Calculated properties

TiPt (P4/mmm), (110) surface, 5.9 Å film by r2SCAN+SOC (remark: doubtful: it includes the strain energy of another functional's geometry) -> γ_surf 2.26 J/m2
GaB3N3P (P3m1), (11-20) surface, 4.3 Å film by r2SCAN+rVV10 -> γ_surf 0.97 J/m2
AgCa5 (P4/mmm, tetragonal), (110) surface, 8.0 Å film by HISS (remark: doubtful: it includes the strain energy of another functional's geometry) -> γ_surf 0.48 J/m2
GaAlNSb (Cc), (010) surface, 3.7 Å film by optB88-vdW (remark: doubtful: it includes the strain energy of another functional's geometry) -> γ_surf 0.30 J/m2
2H-Au, (11-20) surface, 7.2 Å film by EAM (force field) -> γ_surf 0.96 J/m2; vs measured: Au (fcc, Fm-3m): mean surface energy 1.4 J/m²
rock-salt ZnO (Fm-3m), (110) surface, 9.1 Å film by DFT (r2SCAN) -> γ_surf 1.75 J/m2
Fe2Si (P-62m, hexagonal), (10-10) surface, 11.1 Å film by PET-OMat-S (machine-learned potential) -> γ_surf 2.18 J/m2
SnIn2SrO6 (R-3, rhombohedral), (11-20) surface, 11.1 Å film by DFT (PBEsol) -> γ_surf 1.05 J/m2
RuYSi (P4/nmm, tetragonal), (100) surface, 14.6 Å film by r2SCAN+SOC (remark: doubtful: it includes the strain energy of another functional's geometry) -> γ_surf 1.80 J/m2
AlZr2Si2 (C2/c, monoclinic), (010) surface, 10.4 Å film by PET-OMAD-S (machine-learned potential) -> γ_surf 1.73 J/m2
Sc2SeS (P63/mmc, hexagonal), (11-20) surface, 3.7 Å film by DFT (r2SCAN) -> γ_surf 0.85 J/m2
GaInAsSb (P2221, orthorhombic), (110) surface, 4.3 Å film by r2SCAN+rVV10+SOC (remark: doubtful: it includes the strain energy of another functional's geometry) -> γ_surf 0.50 J/m2
layered perovskite TiLaNaO4, (100) surface, 9.4 Å film by DFT (PBEsol) -> γ_surf 0.91 J/m2
Ga2InP2Sb (Cm, monoclinic), (010) surface, 8.2 Å film by DFT (r2SCAN) -> γ_surf 0.64 J/m2
CoCr8 (I4/mmm, tetragonal), (100) surface, 8.4 Å film by MEAM (force field) -> γ_surf 2.15 J/m2
La3Ni7Cu2 (C2/m), (100) surface, 4.1 Å film by r2SCAN+rVV10 -> γ_surf 1.56 J/m2